IGZO (space group #10), Co_Ga, Ga and Zn ordered in rows, charge 0, spin 2, about Cs symmetry, nucleus: In with 6 O at 2.16 to 2.24 Å, 3.66 Å from the atom with the most spin / HSE06 (remark: the isotropic part lacks core polarization) / Fermi contact hyperfine parameter a of ¹¹⁵In -3.67 MHz / anisotropic ¹¹⁵In hyperfine interaction constant b (A∥ = a + 2b) 0.39 MHz
bixbyite indium oxide, Fe_In, charge 0, spin 5/2, on the In site with 6 O at a mean 2.19 Å, about C2 symmetry, nucleus: In with 6 O at 2.17 to 2.21 Å, 3.8 Å from the atom with the most spin, mean of 2 alike / r2SCAN on HSE06 geometries (remark: the isotropic part lacks core polarization) / Fermi contact hyperfine parameter a of ¹¹⁵In 5.17 MHz / anisotropic ¹¹⁵In hyperfine interaction constant b (A∥ = a + 2b) 0.67 MHz